{"compound": "half-Heusler CoZrSb", "system": "Te substituting for Sb, substituted fraction x = 1/8", "method": "DFT (r2SCAN)", "remark": "doubtful", "M_tot per cell [Bohr magnetons]": 0.330, "max. atomic spin moment ms [Bohr magnetons]": 0.050}
{"compound": "GaInSeTe", "space_group": "P3m1, trigonal", "system": "As substituting for Te (site 2 of 4), x_As = 25%", "method": "r²SCAN+D3(BJ)", "remark": "doubtful", "M_tot per cell [Bohr magnetons]": 0.144, "max. atomic spin moment ms [Bohr magnetons]": 0.035}
{"compound": "Pb2K2PSb", "space_group": "P3m1, trigonal", "system": "Ge substituting for P, substituted fraction x = 1/4", "method": "PBEsol0", "remark": "doubtful: the moment doesn't fit the electron count, so bands are partly filled on this k-mesh", "M_tot per cell [Bohr magnetons]": 0.503, "max. atomic spin moment ms [Bohr magnetons]": 0.126}
{"compound": "PbBr2", "space_group": "P3m1, trigonal", "system": "neutral Br antisite on the Pb site (site 2 of 3), 36-site supercell", "method": "r²SCAN+rVV10", "M_tot per cell [Bohr magnetons]": 0.999, "max. atomic spin moment ms [Bohr magnetons]": 0.223}
{"compound": "Hf3ZrO8", "space_group": "P-42m", "system": "In substituting for Zr, 1 in 4", "method": "DFT (LDA)", "remark": "doubtful", "M_tot per cell [Bohr magnetons]": 0.001, "max. atomic spin moment ms [Bohr magnetons]": 0.000}
{"compound": "Al2O3", "space_group": "R-3, rhombohedral", "system": "Ge substituting for Al (site 1 of 3), x_Ge = 6.25%", "method": "PBE+D3", "M_tot per cell [Bohr magnetons]": 1, "max. atomic spin moment ms [Bohr magnetons]": 0.238}
{"compound": "LiYSe2", "space_group": "R-3m", "system": "Zr substituting for Y, 25% Zr", "method": "DFT-PBEsol", "remark": "doubtful", "M_tot per cell [Bohr magnetons]": 0.187, "max. atomic spin moment ms [Bohr magnetons]": 0.065}
{"compound": "BN", "space_group": "P-6m2, hexagonal", "system": "Si substituting for N (site 2 of 2), substituted fraction x = 1/18", "method": "DFT-PBEsol", "M_tot per cell [Bohr magnetons]": 1, "max. atomic spin moment ms [Bohr magnetons]": 0.238}
{"compound": "MgCdTe2", "space_group": "P-4m2", "system": "Bi substituting for Mg, 1 in 8", "method": "TPSS", "remark": "doubtful", "M_tot per cell [Bohr magnetons]": 0.926}
{"compound": "Sn3GeSi2N8", "space_group": "Pm, monoclinic", "system": "neutral vacant N site (site 3 of 8), 28-site supercell", "method": "PBE+D3", "remark": "doubtful: the moment doesn't fit the electron count, so bands are partly filled on this k-mesh", "M_tot per cell [Bohr magnetons]": 0.900, "max. atomic spin moment ms [Bohr magnetons]": 0.467}
{"compound": "Al3PAsSb", "space_group": "P3m1, trigonal", "system": "neutral vacant Al site (next to 3 As and 1 Sb), 24-site supercell", "method": "DFT-PBE", "remark": "doubtful", "M_tot per cell [Bohr magnetons]": 0.305, "max. atomic spin moment ms [Bohr magnetons]": 0.017}
{"compound": "SnCdMgSiO6", "space_group": "R3, rhombohedral", "system": "neutral Cd antisite on the Sn site, 70-site supercell", "method": "DFT (LDA)", "M_tot per cell [Bohr magnetons]": 1.999, "max. atomic spin moment ms [Bohr magnetons]": 0.213}
{"compound": "LiMnF3", "space_group": "P6322", "system": "neutral Cu interstitial, 30-atom cell", "method": "DFT (LDA)", "remark": "not the ground state", "M_tot per cell [Bohr magnetons]": 29.07, "max. atomic spin moment ms [Bohr magnetons]": 4.454}
{"compound": "Ti2ZrHfO8", "space_group": "C222, orthorhombic", "system": "neutral vacant O site (next to 2 Ti and 1 Zr), 36-site supercell", "method": "WC", "remark": "doubtful: the moment doesn't fit the electron count, so bands are partly filled on this k-mesh", "M_tot per cell [Bohr magnetons]": 1.343, "max. atomic spin moment ms [Bohr magnetons]": 0.322}
{"compound": "CrSBr", "space_group": "Pmmn", "system": "neutral S vacancy, 36-atom cell", "method": "r²SCAN+rVV10", "M_tot per cell [Bohr magnetons]": 38, "max. atomic spin moment ms [Bohr magnetons]": 3.098}
{"compound": "MoWSe2Te2", "space_group": "P-6m2, hexagonal", "system": "Sb substituting for Se, x_Sb = 25%", "method": "PW91", "remark": "doubtful", "M_tot per cell [Bohr magnetons]": 0.122, "max. atomic spin moment ms [Bohr magnetons]": 0.068}